Calculated properties

| Crystal | Space group | Case | Theory | Energy of disordered spins above the order [meV per spin] | Share of their size that disordered spins keep [%] | Change of pressure as the spins disorder [GPa] |
|---|---|---|---|---|---|---|
| FePdP | P-62m | transition: Néel | DFT (r2SCAN) | 90 | 96 | -0.5 |
| CoGeSc | P6̄2m, no. 189 | transition: Curie | DFT (r2SCAN) | 45 | 96 | -0.5 |
| MnNi₂S₃ | P6₃/mmc, no. 194 | transition: Néel | DFT (r2SCAN) | 115 | 103 | 1.4 |